| Crystal | Case | Functional | Remark | Result |
|---|---|---|---|---|
| amorphous In-Ga-O with In:Ga = 1:1 | O atom (bonded to 3 In; 3.41 Å from the defect) at an O vacancy (charge +2; the missing O was bonded to 3 In and 1 Ga; nearest metals In at 2.1 Å, Ga at 2.2 Å, In at 2.3 Å, In at 2.6 Å and Ga at 3.4 Å) | r2SCAN | such values missed their lab check; a learned potential made the glass | quadrupole coupling C_Q of ¹⁷O 5.37 MHz; field-gradient asymmetry η 0.52 |
| amorphous Ga-Zn-O with Ga:Zn = 1:1 | O atom (bonded to 2 Ga and 1 Zn; 3.32 Å from the defect) at an O vacancy (charge +2; the missing O was bonded to 2 Ga and 1 Zn; nearest metals Zn at 2.5 Å, Ga at 2.9 Å, Ga at 2.9 Å, Zn at 2.9 Å and Ga at 3.1 Å) | HSE06 on r2SCAN geometries | such values missed their lab check; a learned potential made the glass; includes a lasting rearrangement of the glass | quadrupole coupling C_Q of ¹⁷O 4.63 MHz |
| In-Ga-Zn oxide (amorphous, 2:3:1 metal atomic ratio) | O atom (neighbours Ga at 1.85 Å (which has 5 O), Ga at 1.89 Å (5 O), Zn at 2.18 Å (4 O); 2.87 Å from the defect) at an O vacancy holding one H (charge -1; as H on metal; the missing O was bonded to 1 In, 1 Ga and 1 Zn; nearest metals In at 1.8 Å, Zn at 2.1 Å, Ga at 2.3 Å, In at 3.2 Å and In at 3.3 Å) | r2SCAN | such values missed their lab check; a learned potential made the glass; it may ionize in a larger cell; metals trap two of the electrons, and in HSE06 such forms are almost never as stable as charge +1; includes a lasting rearrangement of the glass | quadrupole coupling C_Q of ¹⁷O 6.12 MHz; field-gradient asymmetry η 0.55 |
| amorphous Ga-Zn oxide (Ga:Zn = 1:2) | O atom (bonded to 1 Ga and 2 Zn at 1.81 to 1.98 Å), defect-free, quenched sample 3 | HSE06 on r2SCAN geometries | such values missed their lab check; a learned potential made the glass; the sign means little, as η is near 1 | quadrupole coupling C_Q of ¹⁷O 4.98 MHz |
| In-Ga-Zn oxide (amorphous, 1:4:1 metal atomic ratio) | O atom (bonded to 3 Ga at 1.82 to 1.93 Å), undefected host, quenched structure no. 8 | r2SCAN | such values missed their lab check; a learned potential made the glass | quadrupole coupling C_Q of ¹⁷O 4.83 MHz; field-gradient asymmetry η 0.46 |
| amorphous In-Ga oxide (In:Ga = 1:2) | O atom (bonded to 1 In and 2 Ga; 3.01 Å from the defect) at an O vacancy (charge 0; the missing O was bonded to 1 In and 2 Ga; nearest metals In at 1.7 Å, Ga at 1.8 Å, Ga at 2.8 Å, Ga at 3.1 Å and In at 3.3 Å) | HSE06 on r2SCAN geometries | such values missed their lab check; a learned potential made the glass; includes a lasting rearrangement of the glass | quadrupole coupling C_Q of ¹⁷O 5.94 MHz |
| amorphous Ga-Zn-O with Ga:Zn = 5:1 | O atom (bonded to 2 Ga and 1 Zn at 1.87 to 1.96 Å), undefected host, quenched structure no. 5 | HSE06 on r2SCAN geometries | such values missed their lab check; a learned potential made the glass; the sign means little, as η is near 1 | quadrupole coupling C_Q of ¹⁷O -3.81 MHz |
| amorphous Ga-Zn-O with Ga:Zn = 2:1 | O atom (bonded to 3 Ga at 1.84 to 1.93 Å), undefected host, quenched structure no. 6 | HSE06 on r2SCAN geometries | such values missed their lab check; a learned potential made the glass | quadrupole coupling C_Q of ¹⁷O 5.77 MHz |
| amorphous In-Zn-O with In:Zn = 1:3 | O atom (bonded to 2 In and 2 Zn; 3.17 Å from the defect) at an O vacancy (charge +2; the missing O was bonded to 2 In and 2 Zn; nearest metals In at 2.4 Å, In at 2.5 Å, Zn at 2.5 Å, Zn at 2.9 Å and Zn at 2.9 Å) | r2SCAN | such values missed their lab check; a learned potential made the glass | quadrupole coupling C_Q of ¹⁷O 2.17 MHz; field-gradient asymmetry η 0.68 |
| Ga2O3 (amorphous) | O atom (bonded to 3 Ga; 3.51 Å from the defect) at an O vacancy holding one H (charge +1; as H on metal; the missing O was bonded to 3 Ga; nearest metals Ga at 2.0 Å, Ga at 2.0 Å, Ga at 2.2 Å, Ga at 3.1 Å and Ga at 3.3 Å) | HSE06 on r2SCAN geometries | such values missed their lab check; a learned potential made the glass | quadrupole coupling C_Q of ¹⁷O 6.31 MHz |
| amorphous In-Ga-O with In:Ga = 2:1 | O atom (bonded to 2 In and 1 Ga; 2.98 Å from the defect) at interstitial H (charge -1; as H on metal; nearest metals In at 1.9 Å, In at 1.9 Å, Ga at 2.3 Å, In at 3.2 Å and Ga at 3.3 Å) | r2SCAN | such values missed their lab check; a learned potential made the glass; usually not the lowest form at this charge | quadrupole coupling C_Q of ¹⁷O 4.87 MHz; field-gradient asymmetry η 0.50 |
| amorphous In-Zn-O with In:Zn = 1:1 | O atom (bonded to 2 In and 2 Zn at 1.97 to 2.31 Å), undefected host, quenched structure no. 5 | HSE06 on r2SCAN geometries | such values missed their lab check; a learned potential made the glass; the sign means little, as η is near 1 | quadrupole coupling C_Q of ¹⁷O 2.72 MHz |
| amorphous In-Zn oxide (In:Zn = 2:1) | O atom (bonded to 2 In and 2 Zn; 2.98 Å from the defect) at interstitial H (charge -1; as a hydroxyl; nearest metals Zn at 2.4 Å, In at 2.5 Å, Zn at 2.8 Å, Zn at 2.8 Å and Zn at 2.9 Å) | HSE06 on r2SCAN geometries | such values missed their lab check; a learned potential made the glass; it may ionize in a larger cell; metals trap two of the electrons, and in HSE06 such forms are almost never as stable as charge +1; includes a lasting rearrangement of the glass | quadrupole coupling C_Q of ¹⁷O 2.39 MHz |
| In-Ga-Zn oxide (amorphous, 3:1:1 metal atomic ratio) | O atom (bonded to 2 In and 1 Ga; 3.23 Å from the defect) at an O vacancy with one H 3.6 Å away (charge -1; as H on metal; the missing O was bonded to 3 In; the metals nearest to the vacant site are Ga at 1.7 Å, In at 1.7 Å, In at 2.3 Å, In at 3.1 Å and In at 3.1 Å) | LAK on r2SCAN geometries | such values missed their lab check; a learned potential made the glass; it may ionize in a larger cell; metals trap two of the electrons, and in HSE06 such forms are almost never as stable as charge +1 | quadrupole coupling C_Q of ¹⁷O 5.58 MHz |
| amorphous In-Ga-Zn oxide (In:Ga:Zn = 1:3:6) | O atom (bonded to 2 Ga and 2 Zn at 1.89 to 2.50 Å), defect-free, quenched sample 6 | HSE06 on r2SCAN geometries | such values missed their lab check; a learned potential made the glass | quadrupole coupling C_Q of ¹⁷O -2.78 MHz |
| amorphous Ga-Zn oxide (Ga:Zn = 1:5) | O atom (bonded to 4 Zn; 3.98 Å from the defect) at interstitial H (charge -1; as a hydroxyl; nearest metals Zn at 2.3 Å, Zn at 2.3 Å, Zn at 2.4 Å, Zn at 2.6 Å and Zn at 2.9 Å) | r2SCAN | such values missed their lab check; a learned potential made the glass; it may ionize in a larger cell; metals trap two of the electrons, and in HSE06 such forms are almost never as stable as charge +1; includes a lasting rearrangement of the glass | quadrupole coupling C_Q of ¹⁷O -2.15 MHz; field-gradient asymmetry η 0.71 |